Simulation summary

DFT-HSE06 gives a Cu_{Ti} center in tetragonal SrTiO3 in No. 140 (charge -1, spin 1, about C1 symmetry, nucleus: O with 2 Ti at 1.97 Å and 2 Sr at 2.67 to 2.73 Å, 5.84 Å from the atom with the most spin) (remark: some of the distortion may be the host's own) an isotropic ¹⁷O hyperfine coupling a of -2.14 MHz, an axial ¹⁷O hyperfine coupling b (A∥ = a + 2b) of -0.71 MHz, a quadrupole coupling eQVzz/h of ¹⁷O of -1.38 MHz, a field-gradient asymmetry η of 0.07, a net spin on the atom (in its Voronoi cell) of 0.008 electrons and a net s spin on the atom (in its PAW sphere) of 0.001 electrons.
DFT-HSE06 gives the (Cl_{C} + O_{i}) complex in 4H-SiC (4H polytype, charge 0, spin 1/2, on the quasi-cubic site of C, about Cs symmetry, nucleus: O with 3 Si at 1.68 to 1.99 Å, part of the defect, 3.91 Å from the atom with the most spin) an isotropic ¹⁷O hyperfine coupling a of -2.34 MHz, an axial ¹⁷O hyperfine coupling b (A∥ = a + 2b) of -0.17 MHz, a quadrupole coupling eQVzz/h of ¹⁷O of 4.80 MHz, a field-gradient asymmetry η of 0.82, a net spin on the atom (in its Voronoi cell) of 0.001 electrons and a net p spin on the atom (in its PAW sphere) of 0.001 electrons.